DFT results

ordered Mg$_{0.4}$Zn$_{0.6}$O [Cm], biaxially strained by -1% in the (001) plane
functional: DFT-r2SCAN
unit-cell parameter a: 10.56 Å
cell length b: 3.200 Å
unit cell dimension c: 7.907 Å
calculated density: 4.590 g cm⁻³
average nearest-neighbor distance: 1.961 Å
shortest Mg nearest-neighbour distance: 1.953 Å

ordered MoS$_{0.75}$Se$_{1.25}$ [P3m1], biaxially strained by +0.8% in the (0001) plane
functional: PBE+D3(BJ)
unit-cell parameter a: 3.255 Å
unit cell dimension c: 24.89 Å
calculated density: 6.361 g cm⁻³
average nearest-neighbor distance: 2.471 Å
shortest Mo nearest-neighbour distance: 2.414 Å
maximum first-shell Mo–neighbour separation r$_{max}$: 2.532 Å